{"formula": "cubic magnesium cadmium telluride (MgCd₃Te₄)", "sg": "Pm-3m, cubic", "xc": "PET-OMat-S (machine-learned potential)", "enthalpy of formation [eV per atom]": -0.41}
{"formula": "tetragonal intermetallic Ag₄Cu₃", "sg": "I4mm, tetragonal", "case": "(100) facet, 4.2 Å thick film", "xc": "PBEsol", "average DOS within approximately ±0.2 eV of the Fermi level [states/eV per atom]": 0.303}
{"formula": "orthorhombic intermetallic Mg₂InBi", "sg": "Pmmn, orthorhombic", "case": "(100) facet, 13.3 Å thick film", "xc": "r2SCAN", "calculated electronic band gap [eV]": 0.00}
{"formula": "orthorhombic intermetallic Sc₃NiZn₂", "sg": "Cmmm, orthorhombic", "case": "(010) facet, 20.6 Å thick film", "xc": "optB88-vdW", "calculated electronic band gap [eV]": 0.00}
{"formula": "Ca2Sn2Se3S", "sg": "I4/mmm", "xc": "PET-MAD-S 1.6+D3(BJ) (machine-learned potential)", "G_VRH [GPa]": 30.01, "Young's modulus E in the Hill approximation [GPa]": 76.43, "highest Γ-point phonon frequency of the simulation cell [cm-1]": 197.6, "CaSnS₂–CaSnSe₂ mixing energy (P4/mmm endmembers as reference) [meV per atom]": 4.263, "Poisson's ratio (Voigt–Reuss–Hill average)": 0.274, "v_L (polycrystal) [km/s]": 4.507}
{"formula": "LaYO3", "sg": "P6/mmm", "case": "N substituting for O, 1 in 18", "xc": "LDA", "remark": "doubtful: differences from other cells or methods may come from unequal k-meshes, smearings or other settings", "max. atomic spin moment m_s [μB]": 0.867}
{"formula": "rhombohedral intermetallic IrCo₃Ni", "sg": "R3m, rhombohedral", "case": "(11-20) facet, 3.8 Å thick film", "xc": "r2SCAN", "average DOS within approximately ±0.2 eV of the Fermi level [states/eV per atom]": 0.920, "spin polarization P close to the Fermi level [%]": -58.46, "max. atomic spin moment m_s [μB]": 2.135}
{"formula": "triclinic tin mercury sulfide (SnHgS₂)", "sg": "P-1, triclinic", "case": "(010) facet, 10.4 Å thick film", "xc": "r²SCAN-L", "average DOS within approximately ±0.2 eV of the Fermi level [states/eV per atom]": 0.408}